Calculated properties

Q: What does a collision-limit estimate on PBE0-D3(BJ) give for the gas-phase reaction Sc(iPr-amd)3 → Sc(iPr-amd)2 + iPr-amd (iPr-amd: N,N'-diisopropylacetamidinato) (remark: not checked against measurements)?
A: The log10(k∞,max/s⁻¹) at 200 °C is -27.8, the log10(k∞,max/s⁻¹) at 300 °C is -19.0 and the log10(k∞,max/s⁻¹) at 400 °C is -12.9.

Q: What does a collision-limit estimate on CCSD(T)//PBE0-D3(BJ) give for the gas-phase reaction TaCl5(NCMe) → TaCl5 + MeCN (NCMe: acetonitrile) (remark: not checked against measurements)?
A: The log10(k∞,max/s⁻¹) at 200 °C is 9.2, the log10(k∞,max/s⁻¹) at 300 °C is 10.7 and the log10(k∞,max/s⁻¹) at 400 °C is 11.8.

Q: What does a collision-limit estimate on CCSD(T)//PBE0-D3(BJ) give for the gas-phase reaction GaH2(SiH3) → GaH(SiH3) + H (remark: not checked against measurements)?
A: The log10(k∞,max/s⁻¹) at 200 °C is -20.1, the log10(k∞,max/s⁻¹) at 300 °C is -13.7 and the log10(k∞,max/s⁻¹) at 400 °C is -9.3.

Task: estimate the a collision-limit estimate on CCSD(T)//PBE0-D3(BJ) result for the gas-phase reaction GaMe(NH2)2 → GaMe(NH2) + NH2 (remark: not checked against measurements; a structure keeps a stray imaginary mode).
Answer: log10(k∞,max/s⁻¹) at 200 °C -24.4, log10(k∞,max/s⁻¹) at 300 °C -17.1 and log10(k∞,max/s⁻¹) at 400 °C -11.9